Computed values

[r2SCAN with HSE06 band edges] Cu₂ZnSiTe₂S₂ in C2, V_Si, in the growth that favours it most: defect formation enthalpy with the Fermi energy at midgap = 2.32 eV